Simulation summary

We ran r2SCAN+rVV10 on Al,Sc-codoped polar orthorhombic (Pca2_1) HfO2 with Al on 3.12% and Sc on 3.12% of the cation sites and compensating vacancies on 1.56% of the O sites (σ = 0, single SQS configuration, Hf30AlScO63) (remark: not checked against measurements) and found that its average high-frequency dielectric constant ε_∞ is 4.67.
When monoclinic (P21/c) HfO2 with Y on 3.12% of the cation sites and F on 1.56% of the anion sites (stress-free, one quasi-random Hf31YO63F cell) is calculated with PBEsol (remark: not checked against measurements), the average high-frequency dielectric constant ε_∞ is 4.89.
When P42/nmc tetragonal HfO2:(Al,H), Al on 6.25% of cation sites, H on 3.12% of anion sites (σ = 0, single SQS configuration, Hf30Al2O62H2) is calculated with r2SCAN+rVV10 (remark: not checked against measurements; the tetragonal cell is distorted, and is tetragonal only on average; the cell is held, and may deform if free), the average high-frequency dielectric constant ε_∞ is 4.68.
We ran r2SCAN+rVV10 on tetragonal (P42/nmc) Hf0.5Zr0.5O2 with Y on 3.12% of the cation sites and P on 3.12% of the cation sites (stress-free, one quasi-random Hf15Zr15YPO64 cell) (remark: not checked against measurements) and found that its average high-frequency dielectric constant ε_∞ is 4.84.
We ran PBEsol on P42/nmc tetragonal ZrO2:(Al,Cl), Al on 6.25% of cation sites, Cl on 3.12% of anion sites (σ = 0, single SQS configuration, Zr30Al2O62Cl2) (remark: not checked against measurements) and found that its average high-frequency dielectric constant ε_∞ is 5.46.
We ran r2SCAN+rVV10 on the tetragonal (P42/nmc) phase of ZrO2 doped with Sc on 12.5% of cation sites, with 3.12% of the O sites vacant for charge compensation (film constrained in plane to the (001) net of the polar phase, biaxially strained by 0%, own lowest-energy orientation, alloy modeled by one Zr28Sc4O62 SQS) (remark: not checked against measurements) and found that its average high-frequency dielectric constant ε_∞ is 4.98.
When polar orthorhombic ZrO2 (space group Pca2_1) with 6.25% of the cations replaced by Mg and 6.25% by Mo (σ = 0, single SQS configuration, Zr28Mg2Mo2O64) is calculated with HSE06 (remark: not checked against measurements), the average high-frequency dielectric constant ε_∞ is 4.71.
We ran HSE06 on the tetragonal polymorph of ZrO2 (P42/nmc) with 3.12% of its cation sites taken by Ge and 3.12% by Ce (σ = 0, single SQS configuration, Zr30GeCeO64) (remark: not checked against measurements) and found that its average high-frequency dielectric constant ε_∞ is 4.75.
We ran HSE06 on the tetragonal (P42/nmc) phase of Hf0.25Zr0.75O2 doped with Y on 6.25% of cation sites, with 1.56% of the O sites vacant for charge compensation (σ = 0, single SQS configuration, Zr23Hf7Y2O63) (remark: not checked against measurements) and found that its average high-frequency dielectric constant ε_∞ is 4.61.
We ran r2SCAN+rVV10 on HfO2, tetragonal, S.G. P42/nmc, C on 1.56% of anion sites, compensating O vacancies on 1.56% of O sites (Hf32CO62 periodic cell, no epitaxial constraint, relaxed lattice) (remark: not checked against measurements; the tetragonal cell is distorted, and is tetragonal only on average; the cell is held, and may deform if free; the atoms moved further after the cell was relaxed, which leaves some stress) and found that its average high-frequency dielectric constant ε_∞ is 4.84.
We ran PBEsol on the tetragonal polymorph of ZrO2 (P42/nmc) with 9.38% of its cation sites taken by La and 9.38% by V (σ = 0, single SQS configuration, Zr26La3V3O64) (remark: not checked against measurements; the tetragonal cell is distorted, and is tetragonal only on average) and found that its average high-frequency dielectric constant ε_∞ is 5.66.
When the P21/c monoclinic phase of Hf0.25Zr0.75O2 with Sc dopants at 12.5% of cation sites and charge-neutralizing O vacancies at 3.12% of sites (σ = 0, single SQS configuration, Zr21Hf7Sc4O62) is calculated with HSE06 (remark: not checked against measurements), the average high-frequency dielectric constant ε_∞ is 4.34.